Simulation summary

Hf2OF6 (I4/mmm) was studied in GGA-PBE, where its density equals 5.78 g/cm³, its energy above competing phases equals 82 meV/atom and its cohesive energy equals 6.14 eV/atom.
Within r2SCAN+rVV10, AsCs2I6In (Fm-3m) is found to have a density of 4.75 g/cm³, an energy above competing phases of 98 meV/atom, a cohesive energy of 2.54 eV/atom and a states at Fermi level of 0.01 per eV per atom.
Ba2MnO9SrTc2 (R-3m) was studied in r2SCAN+U, where its largest atomic moment equals 2.48 μB, its magnetisation equals 0.00 T and its lead of parallel spins over the best other order equals -369 meV per magnetic atom.
Within r2SCAN+rVV10, harmonic, Bi2F7Rb (C2/m) is found to have a lowest optical phonon at Γ (negative if imaginary) by r2SCAN of 40 cm⁻¹, a highest phonon at Γ without the LO shift by r2SCAN of 478 cm⁻¹, a lowest phonon among the waves that double the cell (negative if imaginary) by r2SCAN of -61 cm⁻¹, a most imaginary phonon (negative, or 0 if there is none) by r2SCAN of -61 cm⁻¹ and a top of the phonon spectrum by r2SCAN of 488 cm⁻¹.
CuFe3Na2O8 (C2/m) was studied in r²SCAN (remark: the magnetic order is undecided), where its largest atomic moment equals 3.84 μB and its magnetisation equals 0.00 T.
Within r²SCAN, Ag3F4Na (Pm-3m) is found to have a volume of 14.5 Å³ per atom.
Within r²SCAN, KNi2O4 (R-3m) is found to have a formation energy of -1.25 eV per atom.
MnO2 (manganese dioxide) (Pa-3) was studied in r2SCAN+U, where its formation energy equals -1.23 eV per atom. In the lab, MnO2 (pyrolusite, P42/mnm) shows a formation enthalpy of -520.03 kJ/mol (298 K).